## LiHfIrGe (F-43m)
DFT-r2SCAN results
volume: 15.0 Å^3/atom

## Ta2AgAl (I4/mmm, no. 139)
DFT-PBEsol results
heat of formation: 0.01 eV/atom

## Sb2S2Te (R-3m, no. 166), +1.5% biaxial strain in the (0001) plane
r²SCAN+D4 results
strain energy E_s: 3.613 meV per atom
average in-plane stress (tensile positive): 1.399 GPa

## AgCu7 (P4/mmm)
DFT-PBEsol results
bulk modulus: 159 GPa

## CuAl (Pm-3m), +2.4% biaxial strain in the (001) plane
DFT-HSE06 results
DOS within ~0.2 eV of E_F: 0.237 states/eV per atom
average Fermi velocity: 10.28 10⁵ m/s
average in-plane stress (tensile positive): -0.485 GPa

## H3SBr (R3m, no. 160), +1.5% uniaxial strain along [1-100]
HSE06+D3 results
theoretical minimum vertical band gap: 5.705 eV
strain energy E_s: 0.207 meV per atom
uniaxial stress (+ tensile, − compressive): 0.283 GPa

## InAl6N7 (R3m, no. 160)
DFT-HSE06 results
theoretical minimum vertical band gap: 2.532 eV

## AlBiTe2 (C2/c)
DFT-PBEsol results
theoretical energy band gap: 0.00 eV